First-principles data

compound; space group; case; theory; remark; result
KMgAuSe2; #13; neutral Mg antisite on the Au site, 30-atom cell, from the pure elements; vdW-DF2; doubtful: it includes the strain energy of another functional's geometry; formation enthalpy -0.77 eV
FeCo2Al4; #139; neutral Xe interstitial, 28-atom cell, from the pure elements; PET-OMat-S (machine-learned potential); -; formation enthalpy 6.46 eV
Li4CuNBr2; #71; (100)-oriented surface, 3.6 Å film; HSE06; -; theoretical band-gap energy 2.96 eV
Hf2CN4; P-3m1; (11-20) surface, 8.8 Å film; optB88-vdW; -; γ_surf 1.65 J m-2